Calculated properties

| Crystal | Method | Result |
|---|---|---|
| film of Ba3P2O8(01-15) on barium hydride (011) | r2SCAN+rVV10 with HSE06 band edges | ΔEv (Ba3P2O8 relative to BaH2) -2.23 eV; ΔEc (Ba3P2O8 relative to BaH2) 0.95 eV |
| film of tantalum borate (100) on tetragonal barium titanate (110) | r2SCAN+rVV10 with HSE06 band edges | ΔEv (TaBO4 relative to BaTiO3) 0.21 eV; ΔEc (TaBO4 relative to BaTiO3) 2.22 eV |